amorphous SiO2 with 4.1 OH per nm², reaction MoF6 → MoF5* + F* at a full inhibitor layer of (dimethylamino)trimethylsilane (bound by SiMe3(NMe2) + H* → SiC3H9* + C2H7N; 2.8 per nm²), less one molecule per cell,, 1.45 nm² cell
functional: optB88-vdW//r2SCAN+rVV10
remark: not checked against measurements; one patch of a glass that a learned potential made; the slab has a lower form
reaction energy (from the separated reactants to the adsorbed products): -0.74 eV

a-InGaZnO4 (cooling rate 3 K/ps), O atom (bonded to 2 In and 1 Ga; 3.21 Å from the defect) at an O vacancy (charge 0; the missing O was bonded to 1 In and 2 Ga; nearest metals Ga at 1.5 Å, Ga at 1.7 Å, In at 2.4 Å, In at 3.2 Å and Ga at 3.6 Å)
functional: r²SCAN
remark: not checked against measurements; a learned potential made the glass; with the core hole its sign may differ
initial-state O 1s binding-energy shift (relative to its element's mean in the defect-free film): -0.14 eV
initial-state O 1s binding-energy shift (relative to the same atom without the defect): 0.05 eV

monoclinic HfO2 (#14), substitutional Co impurity at the Hf site (Co_Hf), total magnetization (μB): 3 for q = +2, 2 for q = +1, metastable minimum for q = +1
functional: HSE06
remark: the same atoms are lower as another defect; the spin is unsure; the host itself traps this carrier about as well
transition level above valence band (+2/+1): 0.39 eV
transition level below conduction band (+2/+1): 5.32 eV

amorphous In-Ga-Zn oxide (In:Ga:Zn = 1:2:1), O atom (neighbours Zn at 1.83 Å (which has 3 O), Ga at 1.88 Å (5 O), Zn at 2.15 Å (5 O), In at 2.33 Å (6 O); 2.44 Å from the defect) at an O vacancy holding one H (charge -1; as H on metal; the missing O was bonded to 1 Ga and 3 Zn; nearest metals Zn at 1.7 Å, Zn at 1.8 Å, Zn at 2.3 Å, Ga at 2.8 Å and In at 3.5 Å)
functional: r²SCAN
remark: not checked against measurements; a learned potential made the glass; metals trap two of the electrons, and in HSE06 such forms are almost never as stable as charge +1; without the cell's charged background, about 0.2 eV higher per unit of positive charge; with the core hole its sign may differ
initial-state O 1s binding-energy shift (relative to its element's mean in the defect-free film): 0.02 eV
initial-state O 1s binding-energy shift (relative to the same atom without the defect): 0.89 eV

pair of neutral Ar and Hg atoms in vacuum, for the lowest state found, signed by the polarity of the mercury end
functional: scalar-relativistic r2SCAN
dipole moment (2.2 Å apart): -2.53 D
dipole moment (2.4 Å apart): -1.89 D
dipole moment (2.6 Å apart): -1.36 D
dipole moment (2.8 Å apart): -0.94 D
dipole moment (3 Å apart): -0.63 D
dipole moment (3.25 Å apart): -0.37 D

3C-SiC (space group F-43m) doped with 1.5×10²¹ cm⁻³ Bi occupying 3.12% of the C sites, regularly spaced neutral dopants, constrained to the pristine r2SCAN cell, no SO coupling
functional: r²SCAN
remark: not checked against measurements; the mass is rough, as the band is strongly mixed
band velocity relative to the undoped band's (corrected for the array's band folding, at the Fermi surface): 1.03

Ge, Zn on a lattice site (Zn_Ge), q = -2, defect density 1×10²⁰ cm⁻³, RTA at 300 K, without phonon-carrier scattering
functional: r2SCAN + T-matrix and Boltzmann transport
remark: this method missed its lab check on dopants that give free carriers
phonon frequency (below which 50% of the heat is carried): 1.3 THz
phonon mean free path (below which 50% of the heat is carried): 440 nm

adsorbed MoCl4 on Mo(110) with preadsorbed NH at 10.7 per nm², periodic surface cell of 1.12 square nanometres
functional: r2SCAN+rVV10//rev-vdW-DF2
remark: the same calculation in rev-vdW-DF2 missed its lab check on clean surfaces; the layer rearranges into a higher form than its reference, and a lower one may exist; an adsorbed state may be short-lived; it may split as it lands
change in adsorption energy from the clean surface (positive if weaker): 3.42 eV